- Cs8 Cu3 Li5 Te8 (Pm, No. 6): HSE06+D3 computed minimum direct band gap 2.32 eV, computed SOC-corrected band gap 2.25 eV, mass per unit volume 4.79 g/cm3, energy relative to competing phases 38 meV atom⁻¹
- dilead trioxide (Pb2O3) (P-31m, No. 162): HSE06 computed minimum direct band gap 3.21 eV
- C1 I2 Pr2 (P-3m1, No. 164): HSE06 (remark: 4f levels left out) computed minimum direct band gap 1.04 eV, computed SOC-corrected band gap 0.69 eV
- Mg12C15H16Cl24 (P3, No. 143): HSE06 computed minimum direct band gap 2.75 eV